Computed values

| crystal | symmetry | method | elastic stiffness C44 [GPa] | elastic stiffness C55 [GPa] | elastic stiffness C66 [GPa] | elastic stiffness C15 [GPa] | elastic stiffness C25 [GPa] | elastic stiffness C35 [GPa] |
|---|---|---|---|---|---|---|---|---|
| Au2SbP2 | C2/m | r2SCAN | 56.6 | 30.3 | 18.0 | -17.0 | -2.1 | 2.5 |